First-principles data

Formula	Symmetry	Method	Result
tetragonal Pd<sub>5</sub>AgAs	P4/mmm	r2SCAN	unscreened Drude plasma energy 5.19 eV; minimum principal-axis bare plasma energy ħω_p,min 5.10 eV; Q<sub>LSP</sub> (−ε′/ε″) at 633 nm 0.30; solar absorptivity of the opaque material 37 %; daylight transmittance of a 10 nm film 27 %; bandwidth of hyperbolic dispersion 0.00 eV
tetragonal CaRuAsF	P4/nmm	r2SCAN	unscreened Drude plasma energy 2.66 eV; minimum principal-axis bare plasma energy ħω_p,min 0.16 eV; ħω of the lowest plasmon 4.09 eV; width of the transparency window above the plasmon 0.00 eV; solar absorptivity of the opaque material 62 %; daylight transmittance of a 10 nm film 26 %
monoclinic MgAgZn<sub>3</sub>	P2<sub>1</sub>/m	r2SCAN	unscreened Drude plasma energy 6.29 eV; minimum principal-axis bare plasma energy ħω_p,min 5.35 eV; ħω of the lowest plasmon 10.98 eV; Q<sub>LSP</sub> (−ε′/ε″) at 633 nm 0.69; solar absorptivity of the opaque material 24 %; daylight transmittance of a 10 nm film 15 %
tetragonal LaTiRh<sub>2</sub>Al	I-4m2	r2SCAN	unscreened Drude plasma energy 3.40 eV; minimum principal-axis bare plasma energy ħω_p,min 2.45 eV; ħω of the lowest plasmon 10.97 eV; solar absorptivity of the opaque material 44 %; daylight transmittance of a 10 nm film 21 %; bandwidth of hyperbolic dispersion 0.00 eV
tetragonal Mn<sub>2</sub>FeGeN	P4/mmm	r2SCAN	unscreened Drude plasma energy 3.82 eV; ħω of the lowest plasmon 16.23 eV; Q<sub>LSP</sub> (−ε′/ε″) at 633 nm 0.05; solar absorptivity of the opaque material 43 %; daylight transmittance of a 10 nm film 25 %; average imaginary part of the interband relative permittivity (800–2500 nm) 35
orthorhombic Mg<sub>2</sub>Pd<sub>5</sub>Te	Pbam	r2SCAN	unscreened Drude plasma energy 3.88 eV; minimum principal-axis bare plasma energy ħω_p,min 3.76 eV; Q<sub>LSP</sub> (−ε′/ε″) at 633 nm 0.26; solar absorptivity of the opaque material 39 %; daylight transmittance of a 10 nm film 25 %; bandwidth of hyperbolic dispersion 0.00 eV
ScAuAs2	P4/nmm	r2SCAN	unscreened Drude plasma energy 5.13 eV; minimum principal-axis bare plasma energy ħω_p,min 2.68 eV; ħω of the lowest plasmon 16.62 eV; Q<sub>LSP</sub> (−ε′/ε″) at 633 nm 0.11; solar absorptivity of the opaque material 39 %; daylight transmittance of a 10 nm film 24 %
orthorhombic Rh<sub>4</sub>Pt	Immm	r2SCAN	unscreened Drude plasma energy 8.82 eV; minimum principal-axis bare plasma energy ħω_p,min 8.43 eV; ħω of the lowest plasmon 8.71 eV; Q<sub>LSP</sub> (−ε′/ε″) at 633 nm 1.2; solar absorptivity of the opaque material 16 %; daylight transmittance of a 10 nm film 11 %
SrAuGe	P-6m2	r2SCAN	unscreened Drude plasma energy 4.72 eV; minimum principal-axis bare plasma energy ħω_p,min 3.71 eV; ħω of the lowest plasmon 3.16 eV; width of the transparency window above the plasmon 0.00 eV; Q<sub>LSP</sub> (−ε′/ε″) at 633 nm 0.55; solar absorptivity of the opaque material 48 %
tetragonal Mg<sub>5</sub>Zr	P4/mmm	r2SCAN	unscreened Drude plasma energy 4.77 eV; minimum principal-axis bare plasma energy ħω_p,min 3.68 eV; ħω of the lowest plasmon 12.27 eV; Q<sub>LSP</sub> (−ε′/ε″) at 633 nm 0.94; solar absorptivity of the opaque material 24 %; daylight transmittance of a 10 nm film 16 %
Pd5Zn2Sb	Fmm2	r2SCAN	unscreened Drude plasma energy 3.92 eV; minimum principal-axis bare plasma energy ħω_p,min 3.32 eV; Q<sub>LSP</sub> (−ε′/ε″) at 633 nm 0.37; solar absorptivity of the opaque material 36 %; daylight transmittance of a 10 nm film 27 %; bandwidth of hyperbolic dispersion 0.00 eV
Zr8CN2	C2/m	r2SCAN	unscreened Drude plasma energy 2.15 eV; minimum principal-axis bare plasma energy ħω_p,min 2.08 eV; ħω of the lowest plasmon 16.82 eV; solar absorptivity of the opaque material 46 %; daylight transmittance of a 10 nm film 26 %; bandwidth of hyperbolic dispersion 0.00 eV
La6Ge2TeSe3	C2/m	r²SCAN+rVV10	unscreened Drude plasma energy 3.20 eV; minimum principal-axis bare plasma energy ħω_p,min 3.00 eV; ħω of the lowest plasmon 11.72 eV; solar absorptivity of the opaque material 65 %; daylight transmittance of a 10 nm film 52 %; bandwidth of hyperbolic dispersion 0.00 eV
orthorhombic La<sub>3</sub>Cu<sub>3</sub>Al<sub>8</sub>	Immm	r2SCAN	unscreened Drude plasma energy 2.85 eV; minimum principal-axis bare plasma energy ħω_p,min 2.20 eV; ħω of the lowest plasmon 13.28 eV; Q<sub>LSP</sub> (−ε′/ε″) at 633 nm 0.01; solar absorptivity of the opaque material 40 %; daylight transmittance of a 10 nm film 16 %
monoclinic YRhZn<sub>11</sub>	C2/m	r2SCAN	unscreened Drude plasma energy 4.49 eV; minimum principal-axis bare plasma energy ħω_p,min 4.09 eV; ħω of the lowest plasmon 12.87 eV; Q<sub>LSP</sub> (−ε′/ε″) at 633 nm 0.52; solar absorptivity of the opaque material 33 %; daylight transmittance of a 10 nm film 25 %
tetragonal Mg<sub>5</sub>InGa<sub>4</sub>	P4/mmm	r2SCAN	unscreened Drude plasma energy 9.53 eV; minimum principal-axis bare plasma energy ħω_p,min 9.26 eV; ħω of the lowest plasmon 12.70 eV; Q<sub>LSP</sub> (−ε′/ε″) at 633 nm 6.9; solar absorptivity of the opaque material 13 %; daylight transmittance of a 10 nm film 42 %